First-principles data

PBEsol run on ZnTe in P6422, germanium substituting for zinc, 1 in 12 finished: substitution energy E_sub = 1.0 eV
r²SCAN run on Ti5Pt4Pd in P4/mmm finished: a-axis lattice constant = 2.806 Å, cell parameter along the c axis = 19.39 Å
HSE06 run on LiFePb2O6 in C2/c, (010) surface, 7.9 Å film (remark: not the ground state) finished: maximum local spin moment = 3.506 μ_B
r²SCAN run on LaCuIn in P31m, magnesium substituting for indium, 1 in 9 finished: substitution energy E_sub = 0.8 eV